Calculated properties

* bare (111)-oriented palladium surface, surface Pd atom (bonded to 9 Pd, and to O of the adsorbate; level with the adsorbate-free surface's top heavy atom; one of 6 alike) beside reacted O3 (split into O2 (on Pd) and O (on Pd)), adsorbed at an areal density of 0.95/nm²: PBEsol ΔSCF on r2SCAN+rVV10 geometries (remark: other products may be lower) core-level Pd 3d5/2 binding energy (from the Fermi level, calibrated to one measured line) 335.43 eV, core-level Pd 3d5/2 binding-energy shift (relative to the substrate's own line) 0.34 eV